compound & symmetry & case & functional & volume [Å³ per atom] \\
\hline
monoclinic STe3Zn4 & Cc & P1 order with 42% unlike pairs & Stillinger-Weber (force field) & 26.1 \\